Calculated properties

HCOO adsorbed on Cu(111)
functional: rev-vdW-DF2
net Bader charge on the adsorbate: -0.63 e
work function change on adsorption (one adsorbate per 0.9 nm²): -0.14 eV
highest harmonic wavenumber of the adsorbate: 2919 cm-1

bare Ru(0001), reaction Ti(NMe2)4 → C8H23N4Ti* + H* (by C-H scission; Ti(NMe2)4 = tetrakis(dimethylamido)titanium) at a full inhibitor layer of butanethiol (bound by BuSH → C4H9S* + ½ H2; 5.7 per nm²), less one molecule per cell,, 1.57 nm² cell, gas at 10 Pa
functional: transition-state theory on r2SCAN+rVV10
remark: not checked against measurements; an unconfirmed saddle; with estimated vibrations
Arrhenius activation energy of the reaction from the adsorbed state (250 °C): 2.00 eV
log10 of the prefactor of the reaction from the adsorbed state in s⁻¹ (250 °C): 8.1
log10 of the rate constant of the reaction from the adsorbed state in s⁻¹ (250 °C): -11.1
log10 of the reaction probability per collision (250 °C): -24.9

hydroxylated (-111) face of monoclinic-phase HfO2 bearing 2.3 terminal and 2.3 bridging OH groups per square nanometer, surface O atom (bonded to 3 Hf, and to Si of the adsorbate; 1.3 Å below the adsorbate-free surface's top heavy atom) beside intact adsorbed trisilylamine, coverage 0.76 per nm²
functional: r2SCAN on r2SCAN+rVV10 geometries
Bader charge of O (ground state): -1.45 e
Bader charge of O (with the core hole, counting its charge): -0.88 e

tungsten in Im-3m, interstitial O atom at a coherent twin interface on the (112) plane
functional: r²SCAN
remark: not checked against measurements; may not be converged with the cell's size
segregation energy (on the lowest site in the fault, negative if bound): -1.766 eV

amorphous ternary oxide containing indium and gallium in a mole ratio of 1 to 5, Ga atom (bonded to 4 O at 1.81 to 1.87 Å), defect-free, quenched sample 2
functional: r²SCAN
remark: such values missed their lab check; a learned potential made the glass
quadrupole coupling C_Q of ⁷¹Ga: 22.1 MHz
field-gradient asymmetry η: 0.65

loss of the CH3N(CH3)CH2C(CH3)O ligand from Ni(CH3N(CH3)CH2C(CH3)O)* to the Ni(111) surface, leaving Ni*
functional: r2SCAN+rVV10//rev-vdW-DF2
remark: this method puts whole depositions too far uphill
reaction energy (each species adsorbed separately): 0.16 eV

gaseous InHEt2⁺, doublet, cation of: diethylhydridoindium
functional: ωB97X-D3(BJ)
In-H distance (center to ligand): 1.681 Å
shortest In-C distance (center to ligand): 2.106 Å
longest In-C distance (center to ligand): 2.501 Å
C-In-C angle: 102 degrees
smallest C-In-H angle: 96 degrees
largest C-In-H angle: 161 degrees

sublimation Ag2(C10H19N2)2(s) → Ag2(C10H19N2)2(g) (C10H19N2 has SMILES CC(C)(C)N=C1CCC(C)(C)[N-]1), molecular crystal, space group P21/c, 2 formula units per primitive cell
functional: r2SCAN-D4//rev-vdW-DF2
remark: the same calculation in rev-vdW-DF2 missed its lab check on differences between like compounds
static sublimation energy (no vibrations): 148.7 kJ/mol
sublimation enthalpy at 298 K (estimated as the static energy minus 2RT): 143.7 kJ/mol
D4 dispersion part of the static sublimation energy: 101.5 kJ/mol

SbH + Cl⁺ + 2e⁻ channel in the electron ionization of gas-phase SbHCl
functional: ωB97M-V//ωB97X-D3(BJ)
remark: not checked against measurements
thermochemical threshold energy at 0 K: 16.14 eV

Ru at the Mo Σ3 (111) symmetric tilt GB with [1-10] tilt axis (bcc), substituting on the most compressed Mo site, one solute atom per 0.69 nm²
functional: r²SCAN
remark: this method missed its lab check
segregation energy from a substitutional site in bulk Mo (negative if bound): -1.18 eV

H-terminated Si(100)-(2×1), one H per surface dimer atom, reaction AcOH → OAc* + H* (by O-H scission, opening one of the surface's Si-Si bonds; AcOH = acetic acid), 1.18 nm² cell, gas at 10 Pa
functional: transition-state theory on ωB97M-V//r2SCAN+rVV10
remark: r2SCAN+rVV10 missed its lab check on sticking probabilities; with estimated vibrations
log10 of the net rate per site in s⁻¹, ignoring competing reactions (150 °C): -14.7
log10 of the net rate per site in s⁻¹, ignoring competing reactions (250 °C): -11.9
log10 of the net rate per site in s⁻¹, ignoring competing reactions (350 °C): -9.9
log10 of the net rate per site in s⁻¹, ignoring competing reactions (450 °C): -8.5

Al_4 on the (101) face of α-cristobalite SiO2, single silanol number 4.9 OH/nm², lowest form found, unreacted with the surface
functional: PBEsol
remark: the same calculation in r2SCAN+rVV10 missed its lab check; may include a change of the surface itself; rests on an intact structure that is metastable against reacting with the surface
energy to detach one atom as an isolated adatom: 1.72 eV

isolated neutral Mg–Si diatomic system, lowest electronic state found, head-on collision, by centre-of-mass energy
functional: scalar-relativistic ωB97M-V
remark: not checked against measurements
distance of closest approach (at 1000 eV): 0.366 Å
distance of closest approach (at 3000 eV): 0.2251 Å

p(2×2)-O/Ir(111) (0.25 ML, fcc hollow), N atom (in C10H28N5Ta; bonded to 2 C and Ta; N-C 1.45 to 1.46 Å, N-Ta 2.01 Å; one of 3 alike) of reacted Ta(NMe2)5 (split into C10H28N5Ta (on Ir and O) and 2 × H (on Ir)), coverage 0.98 per nm²
functional: RPBE ΔSCF on r2SCAN+rVV10 geometries
remark: its lab check passed, but had no case like this; other products may be lower
core-level N 1s binding energy (from the Fermi level, calibrated to one measured line): 397.82 eV

a-In–Ga–Zn–O with cation ratio In:Ga:Zn = 3:1:1, O atom (bonded to 3 In and 1 Zn; to 4 In without the defect; 3.69 Å from the defect) at interstitial H (charge -1; as a hydroxyl; nearest metals In at 2.7 Å, In at 2.8 Å, In at 2.9 Å, Ga at 2.9 Å and Zn at 3.1 Å)
functional: HSE06 on r2SCAN geometries
remark: such values missed their lab check; a learned potential made the glass; it may ionize in a larger cell; metals trap two of the electrons, and in HSE06 such forms are almost never as stable as charge +1; includes a lasting rearrangement of the glass
quadrupole coupling C_Q of ¹⁷O: -2.22 MHz

gas-phase protolysis Ir(MeCp)(chd) + N2H4 → Ir(NH2NH)(chd) + MeCpH, MeCpH: 1-methylcyclopentadiene, chd: 1,3-cyclohexadiene
functional: ωB97M-V//ωB97X-D3(BJ)
remark: this method missed its lab check on activation energies; the saddle lies below the separated products
activation enthalpy at 298 K (from separated reactants, singlet path): 153.2 kJ/mol

Gd-doped polar orthorhombic HfO2 (Pca2₁) with Gd on 6.25% of cation sites and charge-compensating vacancies on 1.56% of O sites, stress-free, one quasi-random Hf30Gd2O63 cell, uniform polarization reversal through the tetragonal structure
functional: LDA
remark: not checked against measurements; the tetragonal structure is distorted
switching barrier: 62.2 meV per formula unit
energy of the reversed state relative to the start, with the dopants left in place: 21.3 meV per formula unit
spontaneous polarization (half the charge switched along c): 51.6 μC/cm²

beta′-molybdic oxide in P21/c
functional: rev-vdW-DF2
remark: not checked against measurements
formation energy: -2.04 eV/atom
observed: MoO3 (orthorhombic MoO3 type, Pnma): formation enthalpy = -180.3 kcal/mol (298 K)

C49 zirconium disilicide, r2SCAN structure, axes c < a < b
functional: r2SCAN+SOC
ballistic conductance per area (across the (001) plane): 0.371 ×10¹⁵ S/m²
ballistic conductance per area (across the (100) plane): 0.328 ×10¹⁵ S/m²
ballistic conductance per area (across the (010) plane): 0.207 ×10¹⁵ S/m²
ballistic conductance per area (across the (110) plane): 0.325 ×10¹⁵ S/m²
ballistic conductance per area (across the (101) plane): 0.343 ×10¹⁵ S/m²
ballistic conductance per area (across the (011) plane): 0.366 ×10¹⁵ S/m²

dissociative electron capture by gaseous Sn(SiH3)3 to form the Sn(SiH3)2⁻ anion and neutral SiH3
functional: ωB97M-V//ωB97X-D3(BJ)
remark: not checked against measurements
thermochemical threshold energy at 0 K: 0.09 eV

a-Al2O3 with an OH site density of 7.2 sites/nm², MoCl5 adsorbed on a full inhibitor layer of hexafluoroacetylacetone (enol) (bound by Hhfac + OH* → C5HO2F6* + H2O; 2.7 per nm²), 1.11 nm² cell, gas at 10 Pa
functional: transition-state theory on r2SCAN+rVV10
remark: not checked against measurements; one patch of a glass that a learned potential made; the slab has a lower form; with estimated vibrations
log10 of the equilibrium fractional coverage by the intact molecule, ignoring reactions (400 °C): -9.8

wurtzite GaN with Sc on 25% of the cation sites, (0001) film at -3% biaxial strain, one quasi-random Ga36Sc12N48 cell
functional: r2SCAN+rVV10
volume per cation site: 23.16 Å³
c/a ratio: 1.681
mean internal parameter u: 0.3721
mean in-plane stress (positive if tensile): -11.1 GPa

insertion AlH(CH3)2(g) + SiH2(g) → AlH(SiH2CH3)(CH3)(g)
functional: ωB97M-V//ωB97X-D3(BJ)
reaction enthalpy at 298 K: -207.4 kJ/mol
Gibbs energy of reaction at 100 °C and 1 bar: -149.9 kJ/mol
Gibbs energy of reaction at 200 °C and 1 bar: -134.3 kJ/mol
Gibbs energy of reaction at 300 °C and 1 bar: -118.7 kJ/mol
Gibbs energy of reaction at 400 °C and 1 bar: -103.2 kJ/mol

gas-phase reaction cyclo[CH(CH3)CH2CH2CH2CH2CH2] → cyclo[CH2CH2CH2CH2CH2CH] + CH3
functional: r2SCAN-D4//PBE0-D3(BJ)
reaction enthalpy at 298 K: 333.4 kJ/mol

isolated neutral Ar–Ba diatomic system, lowest electronic state found, relative to the separate atoms
functional: scalar-relativistic PBE0
remark: not checked against measurements
interaction energy (1.2 Å apart): 92.33 eV
interaction energy (1.3 Å apart): 65.40 eV
interaction energy (1.4 Å apart): 47.13 eV
interaction energy (1.5 Å apart): 33.95 eV
interaction energy (1.6 Å apart): 24.40 eV
interaction energy (1.8 Å apart): 12.74 eV

the reaction Mo(NH2)(CO)3* → Mo(CO)3* + NH2* on Mo/N-terminated β-Mo2N(001)
functional: r2SCAN+rVV10//rev-vdW-DF2
remark: the same calculation in rev-vdW-DF2 missed its lab check
activation barrier from the adsorbed reactant: 0.78 eV

nickel monoaluminide in Pm-3m, unsupported (110) film with a thickness of 0.4 nm, made, 2 atomic layers, 300 K, current along [001]
functional: PBEsol on rescaled r2SCAN geometries
remark: not checked against measurements
ballistic conductance per width: 7.18 G₀/nm
ballistic conductance per cross-sectional area: 1.37 ×10¹⁵ S/m²
ratio to the bulk's ballistic conductance per area: 1.38
ratio to the bulk's conductivity (at the same constant relaxation time): 0.883

gaseous SiEtCl, name: chloro(ethyl)silicon
functional: B2GP-PLYP-D3(BJ)//ωB97X-D3(BJ)
remark: not checked against measurements
vertical ionization energy: 8.69 eV
adiabatic ionization energy: 8.27 eV
vertical electron affinity: 0.65 eV
anion vertical detachment energy: 1.04 eV

NbAl3 in I4/mmm, O trapped at a vacancy of Nb, O next to 4 Al
functional: r²SCAN
remark: not checked against measurements
binding energy of interstitial O to the vacancy (positive if they attract, without zero-point energy): 1.97 eV
binding energy of interstitial O to the vacancy (positive if they attract, with zero-point energy): 1.97 eV

lone cesium adatom on suspended monolayer 1H-WS2 with a tungsten monovacancy
functional: HSE06+rVV10 on r2SCAN+rVV10 geometries
remark: not checked against measurements
barrier to pass through the sheet from where it lands: 5.57 eV

cleavage of free WH2Cl3⁺ into WH2Cl2 and Cl with the charge retained on the Cl fragment
functional: ωB97M-V//ωB97X-D3(BJ)
remark: not checked against measurements
dissociation energy at 0 K: 8.14 eV

AlF3 + CH3 → AlF2 + CH3F (abstraction, gas phase)
functional: ωB97X-D3(BJ)
activation entropy at 298 K and 1 bar (from separated reactants, doublet path): -117.3 J/(mol K)
zero-point contribution to the activation enthalpy (from separated reactants, doublet path): 14.3 kJ/mol